Crystal & Case & Functional & Remark & Transition level above valence band of orthorhombic Hf0.5Zr0.5O2 (+2/+1) [eV] & Transition level below conduction band of orthorhombic Hf0.5Zr0.5O2 (+2/+1) [eV] & Transition level above valence band of amorphous SiO2 (+2/+1) [eV] & Transition level below conduction band of amorphous SiO2 (+2/+1) [eV] \\
\hline
O-vacancy defect near the Hf0.5Zr0.5O2(100) (orthorhombic)/SiO2 (amorphous) interface & 0.6 Å deep in the a-SiO2 layer measured from interface 1, bonded to 1 Hf and 1 Si & HSE06 & one site in one model; one charge is only metastable; includes a wider rearrangement of the stack; not converged with the cell's size; this method missed its lab check & 5.61 & -0.04 & 6.16 & 1.31 \\